Computed values

the reaction Ti(CH3CH(CH3)O)2(NH3)* → Ti(CH3CH(CH3)O)2(NH2)* + H* on N/Ti-terminated TiN(100)
functional: harmonic transition-state theory on rev-vdW-DF2
remark: this method missed its lab check on barriers; the barrier may be too low, as DFT didn't follow the whole path
log10(k_f/s⁻¹) at 200 °C: 8.7
log10(k_f/s⁻¹) at 300 °C: 9.3
log10(k_f/s⁻¹) at 400 °C: 9.7
base-10 logarithm of the per-site reverse rate constant in s⁻¹ at 300 °C and unit coverages: 6.1